compound & symmetry & system & theory & remark & result \\
\hline
BeZnSe$_{2}$ & I-42d, #122 & V$_\text{Zn}$, under the most favorable growth conditions for the defect & r2SCAN with HSE06 band edges & - & ΔH$_{f}$ (E$_{F}$ = E$_{VBM}$ + E$_{g}$/2) 0.21 eV \\
m-HfO$_{2}$ & - & nearest-neighbor In$_\text{Hf}$–Sc$_\text{Hf}$ pair & PBE0 & - & acceptor ionization energy (0/−1) 0.97 eV; trap level E$_{t}$ − E$_{v}$ (−1/−2) 1.30 eV \\
In3GaO6 & Ia-3 & Sn on In's site, in the growth that favours it most & r2SCAN with HSE06 band edges & further charges may be stable; Its formation energy is below zero at every Fermi level, so either the crystal takes up this defect in bulk, or a competing phase that would limit it isn't listed & energy of formation for net charge +1 with the electron chemical potential at the VBM -2.97 eV; energy of formation for net charge 0 with the electron chemical potential at the VBM -0.25 eV \\
In$_{2}$ZnSe$_{2}$S$_{2}$ & P1, #1 & V$_\text{In}$, Wyckoff site 1a, (x, y, z) = (0.5, 0.49, 0.0), atomic chemical potentials minimizing the defect formation energy & r2SCAN+rVV10 with HSE06 band edges & - & energy of formation for net charge +3 with the electron chemical potential at the VBM 1.67 eV; energy of formation for net charge +2 with the electron chemical potential at the VBM 1.71 eV; energy of formation for net charge +1 with the electron chemical potential at the VBM 1.96 eV; energy of formation for net charge 0 with the electron chemical potential at the VBM 3.37 eV; energy of formation for net charge -1 with the electron chemical potential at the VBM 3.86 eV; energy of formation for net charge -2 with the electron chemical potential at the VBM 5.03 eV \\
Ca$_{2}$SrP$_{2}$ & P-3m1, #164 & V$_\text{Ca}$, under the most favorable growth conditions for the defect & r2SCAN+rVV10 with HSE06 band edges & - & energy of formation for net charge -2 with the electron chemical potential at the VBM 4.22 eV \\
(101)-oriented BaCoSe$_{2}$O$_{6}$ surface & Pnma, #62 & Ba-terminated, with 2 O beneath & r2SCAN+U & - & local moment on the cobalt atoms nearest the surface 2.58 μB \\
BaAs$_{2}$ & Pc, #7 & Ge$_\text{As}$, Wyckoff site 2a, (x, y, z) = (0.11, 0.49, 0.24), atomic chemical potentials minimizing the defect formation energy & r2SCAN+rVV10 with HSE06 band edges & - & ΔH$_{f}$ (E$_{F}$ = E$_{VBM}$ + E$_{g}$/2) 0.74 eV \\
ScAs$_{0.767}$Se$_{0.233}$ & Fm-3m, #225 & random alloy & DFT-r2SCAN & - & average Sc–Se bond length 2.78 Å; average Sc–As bond length 2.72 Å \\
AuAsO$_{4}$ & C2/c, #15 & Cr$_\text{As}$ & r2SCAN with HSE06 band edges & - & trap level E$_{t}$ − E$_{v}$ (+1/0) 1.30 eV; donor ionization energy (+1/0) 2.42 eV; acceptor ionization energy (0/−1) 3.04 eV; trap depth E$_{c}$ − E$_{t}$ (0/−1) 0.67 eV \\
WZ GaAs & - & N$_\text{As}$, under the most favorable growth conditions for the defect & r2SCAN with HSE06 band edges & - & energy of formation for net charge 0 with the electron chemical potential at the VBM 1.65 eV; energy of formation for net charge -1 with the electron chemical potential at the VBM 3.40 eV; energy of formation for net charge -2 with the electron chemical potential at the VBM 5.16 eV \\
Ca3Ni4In4 & I-43m & (100) surface, ending in 2 In over 2 Ni & DFT-r2SCAN & - & surface energy γ 1.2 J m-2 \\
(010)-oriented Al$_{2}$Se$_{3}$ surface & Cc, #9 & AlSe$_{3}$-terminated, with Al beneath, from the bulk band edges & DFT-HSE06 & - & electron affinity 4.0 eV \\
(001)-oriented AgKSe surface & P4/nmm, #129 & K-terminated, with Se beneath, from the bulk band edges & r2SCAN+rVV10 & - & electron affinity 1.5 eV \\
(111)-oriented RhNiBa$_{2}$O$_{6}$ surface & Fm-3m, #225 & terminated by half a layer of Ni, with BaO$_{3}$ beneath & r2SCAN+U & - & local moment on the nickel atoms nearest the surface 1.48 μB; local moment on the rhodium atoms nearest the surface 1.10 μB \\
(110)-oriented CaCl$_{2}$ surface & P4$_{2}$/mnm, #136 & Cl-terminated, with Ca$_{2}$Cl$_{2}$ beneath, from the bulk band edges & DFT-HSE06 & - & electron affinity 1.9 eV \\
SmCuS2 & P21/c & (102) surface, ending in Cu over Sm, from the bulk band edges & DFT-r2SCAN & 4f levels left out & ionization potential (IP) 4.7 eV \\
PtRh$_{2}$Ba$_{8}$ & C2/m, #12 & - & r2SCAN+rVV10 & - & energy cost of exfoliation per unit area (ΔE$_{exf}$) 36.6 meV Å⁻²; E$_{exf}$ per atom 222 meV atom⁻¹; single-layer electronic density of states at the Fermi energy 0.79 per eV per atom; work function W of the 2D sheet 2.53 eV; vertical distance between the top and bottom atoms of a layer 4.59 Å \\
α-quartz GeO$_{2}$ & - & nearest-neighbor Hf$_\text{Ge}$–Y$_\text{Ge}$ pair & DFT-HSE06 & Hf_Ge–Y_Ge(-1) is lower with its parts further apart; Y_Ge can rearrange into a lower defect & binding energy (energy cost of separating the pair) for E$_{F}$ = E$_{v}$ + E$_{g}$/2 -0.23 eV; binding energy (energy cost of separating the pair) for n-type limit, E$_{F}$ = E$_{c}$ -0.23 eV \\
(110)-oriented AgSiTeO$_{6}$ surface & C2/c, #15 & Si-terminated, with 2 O (out of TeO$_{2}$), O, O, Te (out of TeO$_{2}$) and Ag$_{2}$O$_{4}$ beneath & DFT-r2SCAN & - & local moment on the silver atoms nearest the surface 0.39 μB \\
B-Ta$_{2}$O$_{5}$ & C2/c, #15 & H$_\text{O}$, on the 8f position with (x, y, z) = (0.11, 0.45, 0.97) & DFT-HSE06 & further charges may be stable & PL band width W(300 K) for hole capture by the 0 state 0.65 eV \\
(001)-oriented Pt$_{2}$Ni$_{5}$ surface & C2/m, #12 & terminated by half a layer of Ni, with Pt beneath & DFT-r2SCAN & - & isotropic surface stress f (tensile positive) 2.4 N/m \\
GaMg$_{2}$AgS$_{4}$ & I-42m, #121 & Ag$_\text{Mg}$, under the most favorable growth conditions for the defect & r2SCAN with HSE06 band edges & - & ΔH$_{f}$ (E$_{F}$ = E$_{VBM}$ + E$_{g}$/2) 0.21 eV \\
MoMg$_{3}$N$_{4}$ & Pmn2$_{1}$, #31 & Mo$_\text{Mg}$, 4b site (0.25, 0.33, 0.5) & r2SCAN with HSE06 band edges & - & trap level E$_{t}$ − E$_{v}$ (+4/+3) 0.81 eV; trap depth E$_{c}$ − E$_{t}$ (+4/+3) 3.45 eV; trap level E$_{t}$ − E$_{v}$ (+3/+2) 1.46 eV; trap depth E$_{c}$ − E$_{t}$ (+3/+2) 2.80 eV; trap level E$_{t}$ − E$_{v}$ (+2/+1) 2.17 eV; trap depth E$_{c}$ − E$_{t}$ (+2/+1) 2.09 eV \\
MgGeN$_{2}$ & I-42d, #122 & N$_\text{i}$ & r2SCAN with HSE06 band edges & - & zero-phonon line energy E$_{ZPL}$ for capture of an electron by the defect with charge 0 1.12 eV; E$_{rel}$ (e⁻ capture at q = 0) 0.65 eV; ⟨ħω⟩ (e⁻ capture, initial q = 0) 92 meV; Huang–Rhys factor (lower bound) for electron capture in the 0 charge state 7.1; classical ΔE$_{b}$ for nonradiative electron capture at charge 0 0.08 eV \\